First-principles data

We ran rVV10 on neutral Zr on the Hf site (Zr_Hf) (site 2 of 2) in Hf3Zr2S8Te2 (P-3m1) (45 atoms per supercell, pure elements as reference) and found that its formation energy E_f is -0.05 eV.